{"formula": "CHNH2(a) → NH2(a) + CH(a), RhAl(110), Al/Rh termination", "xc": "harmonic transition-state theory on optB88-vdW//rev-vdW-DF2", "remark": "the same calculation in rev-vdW-DF2 missed its lab check on barriers", "log10(kf/s⁻¹) at 200 °C": 3.5, "log10(kf/s⁻¹) at 300 °C": 5.1, "log10(kf/s⁻¹) at 400 °C": 6.3, "log10 of the reverse reaction rate per site in s⁻¹ at unit coverages and 300 °C": 5.1}
{"formula": "Br1 C1 Y1", "sg": "#12", "case": "r²SCAN geometry, b < a < c setting", "xc": "LAK + Boltzmann transport with a constant mean free path", "remark": "not checked against measurements; without dispersion, so weakly bound layers or chains may lie too far apart", "transverse orbital magnetoresistance Δρ/ρ at Bλ = 100 T nm (averaged over three axes) [%]": 0.75, "transverse orbital magnetoresistance Δρ/ρ at Bλ = 1000 T nm (averaged over three axes) [%]": 39, "orbital LMR at B × MFP = 100 T nm (mean of three axes) [%]": 0.48, "orbital LMR at B × MFP = 1000 T nm (mean of three axes) [%]": 19}
{"formula": "organosilica glass (SiCOH) with Si:CH3 = 3:2 (model composition Si27C18O45H54)", "case": "reaction Si-O + HBr → Si-Br + H-O of one molecule with one Si-O bond, for one 1.65 Å Si–O bond selected for low transition-state energy, attacked Si coordinated by 3 O and 1 C, leaving O by 2 Si, Si–O–Si angle 127°", "xc": "r²SCAN+rVV10", "remark": "the glass is a bond-switching model; rough, as the saddle's unstable mode wasn't resolved", "ZPE(TS) − ZPE(free gas) − ZPE(empty glass) [eV]": 0.12}
{"formula": "the gas-phase ion-pair formation e⁻ + CH2=C=O → CO⁺ + CH2⁻ + e⁻", "case": "parent molecule: ketene", "xc": "PBE0-D3(BJ)//ωB97X-D3(BJ)", "remark": "not checked against measurements", "minimum energy thermochemically required for the reaction at 0 K [eV]": 17.05}
{"formula": "cyclo[C(CHC)CHCHCHCH] adsorbed on Ru(0001) precovered with 3.9 O per nm²", "case": "A = 1.02 nm²", "xc": "optB88-vdW//rev-vdW-DF2", "remark": "the same calculation in rev-vdW-DF2 missed its lab check on clean surfaces; the layer rearranges into a higher form than its reference, and a lower one may exist", "formation energy ΔEf with respect to gaseous CH4 and H2 [eV]": 6.44, "ΔE_ads relative to the clean surface (positive = weaker adsorption) [eV]": 0.66}
{"formula": "gas-phase reaction Sc(Me-amd)Cp2 → Sc(Me-amd)Cp + Cp", "case": "Me-amd: N,N'-dimethylacetamidinate", "xc": "RPBE//PBE0-D3(BJ)", "remark": "not checked against measurements", "ΔrH(298 K) [kJ/mol]": 315.6}
{"formula": "aqueous half-reaction [SnF2(OH)4]²⁻ + 2 H⁺ + 2 e⁻ ⇌ [SnF2(OH)2]²⁻ + 2 H2O", "xc": "PBE0-D3(BJ)/SMD//B3LYP-D4 with no outer waters", "remark": "the same calculation in ωB97M-V/SMD missed its lab check; the method's mean absolute error on like measurements is 0.38 V", "standard reduction potential vs. SHE [V]": -0.02}
{"formula": "gaseous SnMe3(NHMe)", "case": "name: trimethyl(methylamido)tin", "xc": "ωB97M-V//ωB97X-D3(BJ)", "N 2p character of the vertically ionized orbital [%]": 75, "C 2p character of the vertically ionized orbital [%]": 10, "H 1s character of the vertically ionized orbital [%]": 10, "root-mean-square radius of the orbital emptied on vertical ionisation [Å]": 1.6}